Computed values

Task: estimate the optB88-vdW result for Sn substituting for Mg (13-fold site) in Mg4CuIn in C2/c (1 in 16) (remark: doubtful: it includes the strain energy of another functional's geometry).
Answer: substitution energy 0.3 eV

Q: What does PET-OMAD-S (machine-learned potential) give for tungsten on the vanadium site (W_V) in Nb2V3Al in R-3m (1/12 substitution)?
A: The substitution energy is 0.1 eV.

Task: estimate the r²SCAN result for germanium on the carbon site (Ge_C) in cadmium cyanamide (CdCN2) in R-3m (1/16 substitution).
Answer: substitution energy 3.2 eV

Q: What does r2SCAN+SOC give for silver on the vanadium site (Ag_V) in VIr3 in Pm-3m (1/8 substitution)?
A: The substitution energy is 3.4 eV.

Task: estimate the MACE-MPA-0 (machine-learned potential) result for copper on the cobalt site (Cu_Co) in B2 cobalt aluminide in Pm-3m (1/16 substitution).
Answer: substitution energy 0.8 eV

Q: What does r²SCAN give for phosphorus on the boron site (P_B) in magnesium boron nitride (Mg3BN3) in P4/mmm (1/8 substitution)?
A: The substitution energy is 2.2 eV.

Task: estimate the MACE-MPA-0 (machine-learned potential) result for bismuth on the vanadium site (Bi_V) in Rb2VAs2 in Ibam (1/6 substitution).
Answer: substitution energy 0.9 eV

Q: What does GGA-PBEsol give for sulfur on the bromine site (S_Br) in lithium bromide (LiBr) in P42/mnm (1/16 substitution)?
A: The substitution energy is 3.0 eV.

Q: What does MACE-MPA-0+D3(BJ) (machine-learned potential) give for strontium on the barium site (Sr_Ba) in Ba2PbB6O12 in R-3 (1/4 substitution)?
A: The substitution energy is 0.1 eV.

Q: What does PET-OMat-S (machine-learned potential) give for zirconium on the yttrium site (Zr_Y) in La2Y2Lu2O9 in P-3m1 (1/6 substitution)?
A: The substitution energy is 0.4 eV.

Q: What does GGA-PBEsol give for zirconium on the tungsten site (Zr_W) (site 2 of 3) in W3MoCrN5 in P3m1 (1/12 substitution)?
A: The substitution energy is -3.4 eV.

Q: What does PET-OMat-S (machine-learned potential) give for hafnium on the niobium site (Hf_Nb) (3-fold site) in Nb3GaC2 in P63/mmc (1/24 substitution)?
A: The substitution energy is -0.6 eV.

Q: What does r²SCAN give for Cl substituting for Se (site 1 of 3) in MgCu2SiSe4 in Pmn21 (1 in 16)?
A: The substitution energy is 0.6 eV.

Q: What does r²SCAN give for copper on the zinc site (Cu_Zn) in Ti3Zn2O in P4132 (1/8 substitution)?
A: The substitution energy is 0.3 eV.

Task: estimate the SevenNet-l3i5 (machine-learned potential) result for nickel on the cobalt site (Ni_Co) in ScCo2ZnGe2 in P-3m1 (1/12 substitution).
Answer: substitution energy -0.2 eV

Task: estimate the r²SCAN result for W substituting for Ta in TaGe2 in P3212 (1 in 9).
Answer: substitution energy 1.2 eV